DFT results

Cd3Zn2S5(100) surface [No. 44], 7.9 Å film by r2SCAN+D3(BJ) → conduction band minimum below the vacuum level 3.89 eV
K2SnBr4(001) surface [No. 12], 15.7 Å film by mBEEF → conduction band minimum below the vacuum level 2.76 eV
InAlSbAs(11-20) surface [No. 156], 4.3 Å film by hybrid DFT (HSE06) → conduction band minimum below the vacuum level 3.44 eV
Sr2SbBr [R-3m], (11-20) surface, 7.1 Å film by DFT (r2SCAN) → conduction band minimum below the vacuum level 2.88 eV
Y2SSe2(010) surface [No. 71], 11.2 Å film by mBEEF → conduction band minimum below the vacuum level 3.94 eV
GaSF [No. 156], freestanding sheet, 2 layers by HSE06+D3(BJ) (remark: doubtful) → conduction band minimum below the vacuum level 2.99 eV
Na2SrCoO4(100) surface [No. 82], 5.7 Å film by HISS → conduction band minimum below the vacuum level 3.47 eV
MgZn4Se4Te(010) surface [No. 8], 4.1 Å film by hybrid DFT (HSE06) → conduction band minimum below the vacuum level 2.94 eV
Cs2InBiI6(10-10) surface [No. 148], 5.1 Å film by BEEF-vdW → conduction band minimum below the vacuum level 4.13 eV
Sn4SSe7, freestanding sheet by SCAN+rVV10 (remark: doubtful) → conduction band minimum below the vacuum level 5.26 eV
GaAl2As3(100) surface [No. 31], 4.0 Å film by DFT (r2SCAN) → conduction band minimum below the vacuum level 3.60 eV
BeZnS2(010) surface [No. 31], 14.5 Å film by DFT-PBEsol → conduction band minimum below the vacuum level 3.30 eV
ZrSHBr [No. 160], freestanding sheet, 1 layer by rVV10 (remark: doubtful) → conduction band minimum below the vacuum level 4.76 eV
InGa4P5 [R3m], (11-20) surface, 5.9 Å film by DFT-PBEsol → conduction band minimum below the vacuum level 4.99 eV
HgI2 (mercuric iodide), freestanding sheet by DFT (LDA) → conduction band minimum below the vacuum level 4.58 eV
MgPb2Sn2S5(11-20) surface [No. 160], 4.0 Å film by hybrid DFT (HSE06) → conduction band minimum below the vacuum level 2.79 eV
Cd5ZnS2Se4(10-10) surface [No. 157], 12.6 Å film by DFT-PBEsol → conduction band minimum below the vacuum level 4.38 eV
AgBO2 (silver metaborate) [No. 122], (110)-oriented surface, 8.2 Å film by TASK → conduction band minimum below the vacuum level 2.93 eV
PbAl2ZrO6(11-20) surface [No. 164], 3.4 Å film by HISS+SOC → conduction band minimum below the vacuum level 1.96 eV
LaBiO2Se [P21/m], (010) surface, 8.1 Å film by DFT (r2SCAN) → conduction band minimum below the vacuum level 1.79 eV
Ge2O3, O-site Se in a sheet, 1 in 18 by DFT (LDA) (remark: doubtful) → conduction band minimum below the vacuum level 2.88 eV
Sn3S4Se2 [No. 12], freestanding sheet, 1 layer by DFT (LDA) → conduction band minimum below the vacuum level 5.33 eV
KNa2Sb, thin (110)-oriented layer, about 8 Å thick, with Li for the outermost Na by DFT (LDA) → conduction band minimum below the vacuum level 3.26 eV
Pt3TeS2Se3 [No. 8], freestanding sheet, 2 layers by BEEF-vdW (remark: doubtful) → conduction band minimum below the vacuum level 4.52 eV
BaNiO2, thin (100)-oriented layer, about 14 Å thick by vdW-DF-cx → conduction band minimum below the vacuum level 2.83 eV
BiNbO4 (bismuth niobate) [No. 88], (001)-oriented surface, 8.4 Å film by HSE12 → conduction band minimum below the vacuum level 3.77 eV
ZrSn2S2Se4 [No. 8], freestanding sheet, 2 layers by HLE17 (remark: doubtful) → conduction band minimum below the vacuum level 7.00 eV
Sc2V2O7(010) surface [No. 12], 8.9 Å film by DFT (r2SCAN) → conduction band minimum below the vacuum level 3.30 eV
Cd6SSe4Te(100) surface [No. 5], 12.9 Å film by hybrid DFT (HSE06) → conduction band minimum below the vacuum level 4.16 eV
ScBi3O6(010) surface [No. 14], 12.3 Å film by hybrid DFT (HSE06) (remark: doubtful: the cell may not be fully relaxed) → conduction band minimum below the vacuum level 2.75 eV
ZnMoN2(11-20) surface [No. 186], 5.8 Å film by DFT (r2SCAN) → conduction band minimum below the vacuum level 3.72 eV
alpha-magnesium sesquicarbide(001) surface, 5.6 Å film by HISS → conduction band minimum below the vacuum level 2.30 eV